First-principles data

crystal	space group	theory	volume [Å³/atom]
Li2BaCd2Ge2	C2/m	PET-OMat-S (machine-learned potential)	23.4
FeRh4PtGa2	P4/mmm	PET-OMat-S (machine-learned potential)	13.9